Calculated properties

We ran transition-state theory on ωB97M-V//r2SCAN+rVV10 on the reaction O-H* + Ru(acac)2(CO)2 → O-Ru(acac)(CO)2* + Hacac (Ru(acac)2(CO)2 = bis(acetylacetonato)dicarbonylruthenium) on amorphous Ta2O5 with 4.7 OH per nm² (1.27 nm² cell, gas at 10 Pa) (remark: r2SCAN+rVV10 missed its lab check on sticking probabilities; crowded by its periodic images; one patch of a glass that a learned potential made; the saddle may be that of another motion; the slab has a lower form) and found that its log10(r_net / s⁻¹) per site at 150 °C, competing reactions neglected is -3.1, its log10(r_net / s⁻¹) per site at 250 °C, competing reactions neglected is -0.7, its log10(r_net / s⁻¹) per site at 350 °C, competing reactions neglected is -1.2 and its log10(r_net / s⁻¹) per site at 450 °C, competing reactions neglected is -1.6. We ran DD-PBE0 on HSE06 geometries on Fe_Si in sinoite (disilicon dinitride oxide) (charge -2, spin 2, about C1 symmetry, nucleus: Si with 1 O at 1.56 Å and 3 N at 1.74 to 1.75 Å, 3.13 Å from the atom with the most spin) (remark: the isotropic part lacks core polarization) and found that its Fermi-contact hyperfine coupling a for silicon-29 is -5.16 MHz and its anisotropic HF interaction constant b for ²⁹Si (defined by A∥ = a + 2b) is -0.59 MHz. When Al(hfac)(CH3) adsorbed on Ru(0001) (hfac: hexafluoroacetylacetonate) is calculated with optB88-vdW//rev-vdW-DF2 (remark: the same calculation in rev-vdW-DF2 missed its lab check), the formation energy referenced to solid Al and gas-phase CH₄, H₂O, HF and H₂ is 5.12 eV. We ran ωB97M-V//r2SCAN+rVV10 on the reaction O-H* + Mo(NtBu)2(NMe2)2 → O-Mo(NtBu)2(NMe2)* + HNMe2 (Mo(NtBu)2(NMe2)2 = bis(tert-butylimido)bis(dimethylamido)molybdenum) at a full inhibitor layer of (dimethylamino)trimethylsilane (bound by SiMe3(NMe2) + H* → SiC3H9* + C2H7N; 2.7 per nm²) on amorphous Al2O3 with 7.2 OH per nm² (1.11 nm² cell) (remark: not checked against measurements; crowded by its periodic images; one patch of a glass that a learned potential made; the slab has a lower form) and found that its surface reaction barrier starting from the adsorbed state is 2.89 eV. We ran transition-state theory on r2SCAN+rVV10 on the reaction Ge-H* + Hf(NMe2)4 → Ge-Hf(NMe2)3* + HNMe2 (Hf(NMe2)4 = tetrakis(dimethylamido)hafnium) on H-covered Si₀.₅Ge₀.₅(100)-(2×1) in which both atoms of every dimer carry one H each (1.22 nm² cell, gas at 10 Pa) (remark: not checked against measurements; one random arrangement of the alloy) and found that its E_a for desorption of the gaseous product (Arrhenius, 250 °C) is 0.62 eV, its log10 of the pre-exponential factor for product desorption in s⁻¹ at 250 °C is 18.1 and its log10 of the first-order rate constant for desorption of the gaseous product in s⁻¹ at 250 °C is 12.1. When the gas-phase reaction Al(C2H5)2(EtCp) → Al(C2H5)(EtCp) + C2H5 is calculated with a collision-limit estimate on ωB97M-V//PBE0-D3(BJ) with Lindemann falloff (remark: not checked against measurements), the log10 of an upper bound on the rate constant in s⁻¹ at 300 °C, in 100 Pa of N₂ is -7.9. We ran r2SCAN+rVV10 on a substrate-free HfO₂ film 6 cation layers thick, cut parallel to the (100) plane of the monoclinic P21/c crystal (2×1 cell, bare) (remark: this method missed its lab check) and found that its Δd_1,2/d_bulk (cation layers counted from the surface, average of both surfaces) is -2.2 %, its Δd_2,3/d_bulk (cation layers counted from the surface, average of both surfaces) is 0.2 % and its Δd_3,4/d_bulk (cation layers counted from the surface, average of both surfaces) is -0.3 %. We ran PBEsol (partly with r2SCAN force constants) + T-matrix and Boltzmann transport on Mo_Ga in wurtzite gallium nitride (charge +3, no free-carrier scattering, 1e20 defects/cm³) (remark: the same calculation in r2SCAN missed its lab check on dopants that give free carriers; the defect's scattering is probably a little low; from a small supercell, whose images affect the defect strongly) and found that its phonon thermal conductivity normal to the c-axis at 300 K is 120 W/mK and its κ_L ∥ c at 300 K is 108 W/mK. We ran r2SCAN+rVV10 on single Li atom on freestanding 1T-PtS₂ monolayer with two S vacancies at nearest sites on opposite faces (remark: not checked against measurements; the empty opening is metastable) and found that its barrier to cross the sheet from its landing position is 1.53 eV. When a Ga atom (neighbours O at 1.90, 1.92, 1.95, 1.99 and 2.01 Å; nearest metal Ga at 2.83 Å; 4.2 Å from the defect) at interstitial H (charge 0; as H on metal; nearest metals Ga at 1.8 Å, Ga at 2.2 Å, Ga at 2.6 Å, Ga at 2.8 Å and Ga at 3.4 Å) in Ga₂O₃ in the amorphous phase is calculated with HSE06 on r2SCAN geometries (remark: a learned potential made the glass; this method's Ga and In couplings were 30 to 70% too small in two measured radicals; the isotropic part lacks core polarization; this form is never the stable one in HSE06), the a_iso for ⁶⁹Ga is 8.3 MHz, the principal ⁶⁹Ga hyperfine coupling constant of smallest magnitude is 7.2 MHz, the ⁶⁹Ga hyperfine principal value (intermediate in magnitude) is 7.2 MHz and the ⁶⁹Ga hyperfine tensor eigenvalue of greatest magnitude is 10.4 MHz. We ran ωB97M-V//ωB97X-D3(BJ) on the gas-phase reaction HfCp2Cl2 + Si(OH)(NH2)3 → Hf(OSi(NH2)3)Cp2Cl + HCl (second reactant: a molecular model of a silanol on nitride; surface modeled: silicon nitride) (remark: not checked against measurements; the saddle lies below the separated products) and found that its Δ‡H at 298 K (singlet PES, referenced to separated reactants) is -8.7 kJ mol⁻¹. We ran HSE06 on r2SCAN geometries on an O atom (bonded to 3 In; 3.12 Å from the defect) at interstitial H (charge -1; as a hydroxyl; nearest metals Zn at 2.5 Å, In at 2.6 Å, In at 2.8 Å, In at 2.9 Å and In at 2.9 Å) in amorphous indium zinc oxide with an atomic In:Zn ratio of 5:1 (remark: such values missed their lab check; a learned potential made the glass; it may ionize in a larger cell; metals trap two of the electrons, and in HSE06 such forms are almost never as stable as charge +1; includes a lasting rearrangement of the glass) and found that its ¹⁷O quadrupolar coupling constant C_Q is 4.77 MHz. When the 13 O atoms (those within 4 Å of the defect) at an O vacancy (charge 0; the missing O was bonded to 1 In, 2 Ga and 1 Zn; nearest metals In at 1.7 Å, Ga at 2.0 Å, Zn at 2.1 Å, Ga at 2.2 Å and In at 3.7 Å) in amorphous In-Ga-Zn oxide (In:Ga:Zn = 3:1:2) is calculated with DFT-r2SCAN (remark: not checked against measurements; a learned potential made the glass; it may ionize in a larger cell), the mean O 1s binding energy shift in the initial-state approximation, relative to the same atoms without the defect is 0.10 eV. When the Σ37 (743)[-111] symmetric tilt grain boundary in bcc W is calculated with DFT-r2SCAN (remark: not checked against measurements), the bulk work of separation W_sep for the same planes as the GB is 7.60 J m-2. When the reaction O-H* + MoCl5 → O-MoCl4* + HCl at a full inhibitor layer of butylphosphonic acid (bound by BuPO3H2 + OH* → PC4H10O3* + H2O; 5.6 per nm²), less one molecule per cell, on Cu₂O(100) with 5.6 bridging OH/nm² (model of native copper oxide) (1.43 nm² cell, gas at 10 Pa) is calculated with transition-state theory on rev-vdW-DF2//r2SCAN+rVV10 (remark: not checked against measurements; a higher saddle may lie on the way; a surface atom is drawn up, over an unknown barrier; an unconfirmed saddle; its electronic state is in doubt; the adsorbed precursor is ionized, so this holds only at about one per cell; the reference layer relaxed to a lower form; with estimated vibrations), the log10(r_net / s⁻¹) per site at 250 °C, competing reactions neglected is -7.6, the log10(r_net / s⁻¹) per site at 400 °C, competing reactions neglected is -5.3 and the log10(r_net / s⁻¹) per site at 550 °C, competing reactions neglected is -3.9. We ran PBEsol ΔSCF on r2SCAN+rVV10 geometries on a Ge atom (bonded to 2 H, and to 3 Cu of the surface) of intact adsorbed GeH2 on bare Cu(111) (coverage 1.14 per nm²) (remark: its lab check passed, but had no case like this; a 3p hole stands in for the 3d one; at best metastable, as a reacted form is lower) and found that its Ge 3d5/2 binding energy (referenced to the Fermi level, calibrated to one measured line) is 28.71 eV.